Calculated properties

amorphous oxide of In and Ga in the atomic ratio 1:2, O atom (bonded to 2 In and 1 Ga; 3.73 Å from the defect) at an O vacancy holding one H (charge -1; as H on metal; the missing O was bonded to 3 In and 1 Ga; nearest metals Ga at 1.8 Å, In at 2.2 Å, In at 2.4 Å, In at 2.7 Å and Ga at 2.8 Å) by DFT (r2SCAN) (remark: not checked against measurements; a learned potential made the glass; metals trap two of the electrons, and in HSE06 such forms are almost never as stable as charge +1; includes a lasting rearrangement of the glass; without the cell's charged background, about 0.2 eV higher per unit of positive charge; with the core hole its sign may differ) → ΔE_B(O 1s, initial state) with respect to the pristine-film O average -0.68 eV, initial-state O 1s core-level shift (CLS) from the same atom's binding energy in the pristine structure 0.05 eV
a-InGaZnO₄ model prepared by cooling at 270 K/ps, O atom (bonded to 1 In, 1 Ga and 2 Zn; 3.97 Å from the defect) at an O vacancy holding one H (charge -1; as H on metal; the missing O was bonded to 1 In, 1 Ga and 2 Zn; nearest metals Ga at 1.7 Å, Zn at 1.9 Å, In at 2.1 Å, Zn at 2.2 Å and Zn at 3.4 Å) by DFT (r2SCAN) (remark: not checked against measurements; a learned potential made the glass; metals trap two of the electrons, and in HSE06 such forms are almost never as stable as charge +1; without the cell's charged background, about 0.2 eV higher per unit of positive charge; with the core hole its sign may differ) → ΔE_B(O 1s, initial state) with respect to the pristine-film O average 0.11 eV, initial-state O 1s core-level shift (CLS) from the same atom's binding energy in the pristine structure 0.01 eV
amorphous indium gallium zinc oxide with an atomic ratio of In:Ga:Zn = 2:3:1, O atom (bonded to 1 Ga and 2 Zn; 3.37 Å from the defect) at an O vacancy holding two H (charge 0; as two H on metals; the missing O was bonded to 2 In and 1 Ga; nearest metals Ga at 1.8 Å, In at 2.1 Å, In at 2.5 Å, Ga at 3.0 Å and Zn at 3.0 Å) by DFT (r2SCAN) (remark: not checked against measurements; a learned potential made the glass; with the core hole its sign may differ) → ΔE_B(O 1s, initial state) with respect to the pristine-film O average -0.71 eV, initial-state O 1s core-level shift (CLS) from the same atom's binding energy in the pristine structure -0.07 eV
amorphous oxide of Ga and Zn in the atomic ratio 5:1, O atom (bonded to 4 Ga; to 3 Ga without the defect; 2.91 Å from the defect) at an O vacancy (charge 0; the missing O was bonded to 3 Ga; nearest metals Ga at 1.5 Å, Ga at 1.6 Å, Ga at 2.3 Å, Ga at 3.4 Å and Ga at 3.4 Å) by DFT (r2SCAN) (remark: not checked against measurements; a learned potential made the glass; with the core hole its sign may differ) → ΔE_B(O 1s, initial state) with respect to the pristine-film O average 0.24 eV, initial-state O 1s core-level shift (CLS) from the same atom's binding energy in the pristine structure -0.01 eV
amorphous oxide of In and Zn in the atomic ratio 5:1, O atom (bonded to 4 In; 3.48 Å from the defect) at interstitial H (charge -1; as H on metal; nearest metals In at 1.8 Å, In at 2.3 Å, In at 2.4 Å, In at 3.6 Å and In at 3.7 Å) by DFT (r2SCAN) (remark: not checked against measurements; a learned potential made the glass; usually not the lowest form at this charge; includes a lasting rearrangement of the glass; without the cell's charged background, about 0.2 eV higher per unit of positive charge; with the core hole its sign may differ) → ΔE_B(O 1s, initial state) with respect to the pristine-film O average 0.11 eV, initial-state O 1s core-level shift (CLS) from the same atom's binding energy in the pristine structure 0.20 eV